Compound, Theory, Remark, "Thermal conductivity (Allen-Feldman, 300 K) [W/mK]", Thermal diffusivity a (T = 300 K) [mm²/s]
"amorphous germanium-antimony-tellurium (14 at.% Ge, 5 at.% Sb and 81 at.% Te)", r2SCAN+rVV10, a learned potential made the glass; this method failed its lab check; its conductivities tend to be low, 0.133, 0.118
amorphous Zn36In24Sn22Mg18 oxide, r2SCAN+rVV10, a learned potential made the glass; this method failed its lab check; its conductivities tend to be low, 0.784, 0.305
amorphous Sb45Te55, r2SCAN+rVV10, a learned potential made the glass; this method failed its lab check; its conductivities tend to be low, 0.162, 0.141
C0.64Si0.19B0.17 glass (ρ = 2.982 g/cm³), r2SCAN+rVV10, a learned potential made the glass; this method failed its lab check; its conductivities tend to be low, 1.49, 0.648
amorphous Ta-Al-Hf-O (cation ratio Ta:Al:Hf = 48:27:25), r2SCAN+rVV10, a learned potential made the glass; this method failed its lab check; its conductivities tend to be low, 0.725, 0.312
"amorphous germanium-selenium-sulfur (6 at.% Ge, 37 at.% Se and 57 at.% S)", r2SCAN+rVV10, a learned potential made the glass; this method failed its lab check; its conductivities tend to be low, 0.128, 0.0989
amorphous In-Zn-Al-O (cation ratio In:Zn:Al = 56:28:16), r2SCAN+rVV10, a learned potential made the glass; this method failed its lab check; its conductivities tend to be low, 0.767, 0.301
"amorphous Si0.45C0.55:H (20 at.% H, 2.317 g/cc)", r2SCAN+rVV10, a learned potential made the glass; this method failed its lab check; its conductivities tend to be low, 0.988, 0.520
amorphous Si-Li-O (cation ratio Si:Li = 72:28), r2SCAN+rVV10, a learned potential made the glass; this method failed its lab check; its conductivities tend to be low, 0.950, 0.504
amorphous Si29.8Ca6.1O60.9N3.2, r2SCAN+rVV10, a learned potential made the glass; this method failed its lab check; its conductivities tend to be low, 0.897, 0.495
amorphous La-Ta-Al-O (cation ratio La:Ta:Al = 40:35:25), r2SCAN+rVV10, a learned potential made the glass; this method failed its lab check; its conductivities tend to be low, 0.721, 0.318
amorphous Si70La25Zr5 oxide, r2SCAN+rVV10, a learned potential made the glass; this method failed its lab check; its conductivities tend to be low, 0.681, 0.358
"amorphous indium-germanium-selenium (9 at.% In, 38 at.% Ge and 53 at.% Se)", r2SCAN+rVV10, a learned potential made the glass; this method failed its lab check; its conductivities tend to be low, 0.205, 0.138
amorphous Hf29.7Si4.4O61.3N4.6, r2SCAN+rVV10, a learned potential made the glass; this method failed its lab check; its conductivities tend to be low, 0.781, 0.316
amorphous SiB1.958N1.208 (2.443 g/cc), r2SCAN+rVV10, a learned potential made the glass; this method failed its lab check; its conductivities tend to be low, 1.05, 0.505
amorphous Ge-Ta-Zr-Te-O (cation ratio Ge:Ta:Zr:Te = 59:31:5:5), r2SCAN+rVV10, a learned potential made the glass; this method failed its lab check; its conductivities tend to be low, 0.604, 0.290
"amorphous germanium-tellurium-selenium (38 at.% Ge, 22 at.% Te and 40 at.% Se)", r2SCAN+rVV10, a learned potential made the glass; this method failed its lab check; its conductivities tend to be low, 0.149, 0.116
amorphous Si-Al-Ti-O (cation ratio Si:Al:Ti = 58:33:9), r2SCAN+rVV10, a learned potential made the glass; this method failed its lab check; its conductivities tend to be low, 0.926, 0.496
amorphous Hf-La-O (cation ratio Hf:La = 51:49), r2SCAN+rVV10, a learned potential made the glass; this method failed its lab check; its conductivities tend to be low, 0.763, 0.333
amorphous Ta-Bi-Si-O (cation ratio Ta:Bi:Si = 67:17:16), r2SCAN+rVV10, a learned potential made the glass; this method failed its lab check; its conductivities tend to be low, 0.618, 0.294
amorphous Hf-Ta-Si-O (cation ratio Hf:Ta:Si = 53:25:22), r2SCAN+rVV10, a learned potential made the glass; this method failed its lab check; its conductivities tend to be low, 0.655, 0.290
amorphous Pb-Te-O (cation ratio Pb:Te = 40:60), r2SCAN+rVV10, a learned potential made the glass; this method failed its lab check; its conductivities tend to be low, 0.389, 0.204
amorphous Ta78Hf17Si5 oxide, r2SCAN+rVV10, a learned potential made the glass; this method failed its lab check; its conductivities tend to be low, 0.693, 0.302
amorphous Al-doped HfO2 (7 cation % Al), r2SCAN+rVV10, a learned potential made the glass; this method failed its lab check; its conductivities tend to be low, 0.875, 0.340
amorphous AsSe9, r2SCAN+rVV10, a learned potential made the glass; this method failed its lab check; its conductivities tend to be low, 0.136, 0.106
amorphous Al-Si-Ba-O (cation ratio Al:Si:Ba = 47:35:18), r2SCAN+rVV10, a learned potential made the glass; this method failed its lab check; its conductivities tend to be low, 0.772, 0.412
amorphous In-Sn-Zn-Zr-O (cation ratio In:Sn:Zn:Zr = 34:29:29:8), r2SCAN+rVV10, a learned potential made the glass; this method failed its lab check; its conductivities tend to be low, 0.837, 0.323
amorphous Sn65Ge22Zn13 oxide, r2SCAN+rVV10, a learned potential made the glass; this method failed its lab check; its conductivities tend to be low, 0.712, 0.298
amorphous Si21.9Al18.6O35.1N24.4, r2SCAN+rVV10, a learned potential made the glass; this method failed its lab check; its conductivities tend to be low, 1.26, 0.584
amorphous Si34.2Al7.5O15.7N42.6, r2SCAN+rVV10, a learned potential made the glass; this method failed its lab check; its conductivities tend to be low, 1.30, 0.632
amorphous Hf44Ta29Al22Sc5 oxide, r2SCAN+rVV10, a learned potential made the glass; this method failed its lab check; its conductivities tend to be low, 0.792, 0.320
"amorphous germanium-arsenic-tellurium-selenium (10 at.% Ge, 5 at.% As, 40 at.% Te and 45 at.% Se)", r2SCAN+rVV10, a learned potential made the glass; this method failed its lab check; its conductivities tend to be low, 0.127, 0.104